DFT results

1. eta-Cu2In (P63/mmc), on the lattice of Ni2In: PW91 density of electronic states g(E) within roughly 0.2 eV on either side of the Fermi level 0.168 states/eV per atom
2. tetrarooseveltite (bismuth arsenate): HSE06@PBE theoretical electronic band gap 4.15 eV
3. Ni₆TiSi₂ (#174), at 9 GPa: DFT-PBEsol density of electronic states g(E) within roughly 0.2 eV on either side of the Fermi level 0.347 states/eV per atom
4. tetragonal perovskite LiLaTi₂O₆: PW91 theoretical electronic band gap 1.97 eV
5. Co₃Pd₃In₂Sb₂ (#25): PET-OMat-S (machine-learned potential) (remark: without LO-TO splitting) highest phonon wavenumber at q = 0 (without LO–TO splitting) 298 cm^-1
6. TiMoC2 (R-3m), +2.4% uniaxial strain along [0001]: PET-MAD-S 1.6 (machine-learned potential) volume per atom 10.3 Å³/atom
7. Sb₂SeTe₂, freestanding sheet, +1% uniaxial strain along a shortest lattice vector: DFT (LDA) strain energy per atom 0.582 meV/atom, uniaxial stress (tension positive) 0.622 N/m
8. ZrSSe (#156): DFT (LDA) volume per atom 22.8 Å³/atom